First-principles data

Sc6O (space group P-31m) / r2SCAN+rVV10 / width of the photon-energy interval showing hyperbolic behaviour 0.00 eV / C* 4 / L* 78 / color coordinate a* -4 / b* color value (+ yellow, − blue) 2 / smallest principal value of ħω_p 1.53 eV
sudburyite (PdSb) (space group P63/mmc) / r²SCAN / width of the photon-energy interval showing hyperbolic behaviour 0.00 eV / C* 11 / L* 87 / color coordinate a* -2 / b* color value (+ yellow, − blue) 11 / smallest principal value of ħω_p 6.77 eV
Pd3Re (space group C2/m) / r2SCAN+rVV10 / width of the photon-energy interval showing hyperbolic behaviour 0.00 eV / C* 2 / L* 85 / color coordinate a* 0.00 / b* color value (+ yellow, − blue) -2 / smallest principal value of ħω_p 3.39 eV
molybdenum / r²SCAN / width of the photon-energy interval showing hyperbolic behaviour 0.00 eV / C* 1 / L* 81.8 / color coordinate a* -1 / b* color value (+ yellow, − blue) 0.0 / smallest principal value of ħω_p 8.67 eV
PdMgSr (space group Pnma) / r²SCAN / width of the photon-energy interval showing hyperbolic behaviour 0.00 eV / C* 8 / L* 83 / color coordinate a* 0.00 / b* color value (+ yellow, − blue) 8 / smallest principal value of ħω_p 3.53 eV
GaEr4Te3 (space group Cmmm) / r²SCAN / width of the photon-energy interval showing hyperbolic behaviour 0.00 eV / C* 4 / L* 62 / color coordinate a* 4 / b* color value (+ yellow, − blue) 1 / smallest principal value of ħω_p 3.32 eV
Ga2Cu2Ca (space group I4/mmm) / r²SCAN / width of the photon-energy interval showing hyperbolic behaviour 0.00 eV / C* 9 / L* 86 / color coordinate a* -4 / b* color value (+ yellow, − blue) 8 / smallest principal value of ħω_p 6.46 eV
Co2BiO6 (space group P-31m) / r²SCAN / width of the photon-energy interval showing hyperbolic behaviour 0.00 eV / C* 4 / L* 56 / color coordinate a* -4 / b* color value (+ yellow, − blue) -2 / smallest principal value of ħω_p 1.71 eV
In2KSb2 (space group C2/m) / r2SCAN+rVV10 / width of the photon-energy interval showing hyperbolic behaviour 0.68 eV / C* 8 / L* 67.9 / color coordinate a* -1 / b* color value (+ yellow, − blue) -8 / smallest principal value of ħω_p 0.31 eV
Sn2Zr6O (space group P4/mnc) / r²SCAN / width of the photon-energy interval showing hyperbolic behaviour 0.00 eV / C* 3 / L* 75.4 / color coordinate a* 2 / b* color value (+ yellow, − blue) 2 / smallest principal value of ħω_p 2.20 eV
Al5Mn3 (space group I4/mmm) / r²SCAN / width of the photon-energy interval showing hyperbolic behaviour 0.00 eV / C* 3 / L* 80.1 / color coordinate a* -1 / b* color value (+ yellow, − blue) 3 / smallest principal value of ħω_p 3.47 eV
AlGa2Y6 (space group Immm) / r²SCAN / width of the photon-energy interval showing hyperbolic behaviour 0.00 eV / C* 4 / L* 76.7 / color coordinate a* 1 / b* color value (+ yellow, − blue) 4 / smallest principal value of ħω_p 1.02 eV
ScDySb (space group P4/nmm) / r²SCAN / width of the photon-energy interval showing hyperbolic behaviour 0.00 eV / C* 4 / L* 67 / color coordinate a* 4 / b* color value (+ yellow, − blue) -1 / smallest principal value of ħω_p 1.70 eV
Hf2S (space group P63/mmc) / r²SCAN / width of the photon-energy interval showing hyperbolic behaviour 0.00 eV / C* 3 / L* 75.6 / color coordinate a* 1 / b* color value (+ yellow, − blue) 3 / smallest principal value of ħω_p 2.98 eV
Sc2BiTe (space group Pbcm) / r2SCAN+rVV10 / width of the photon-energy interval showing hyperbolic behaviour 0.00 eV / C* 4 / L* 69 / color coordinate a* -3 / b* color value (+ yellow, − blue) 3 / smallest principal value of ħω_p 2.61 eV
Bi2Sr (space group C2/m) / r2SCAN+rVV10 / width of the photon-energy interval showing hyperbolic behaviour 0.43 eV / C* 1 / L* 77.6 / color coordinate a* 1 / b* color value (+ yellow, − blue) 1 / smallest principal value of ħω_p 1.53 eV